Simulation summary

Formula  Symmetry  Theory  Result
TaRh5Zn4  P4/mmm  r2SCAN meta-GGA  average Bader volume of Ta 12.2 Å^3; average Bader volume of Rh 16.7 Å^3; average Bader volume of Zn 10.9 Å^3
monoclinic Ba1 Cl2 Cu2 O6 Te2  P2₁, No. 4  r2SCAN meta-GGA  volume per atom 17.6 A^3/atom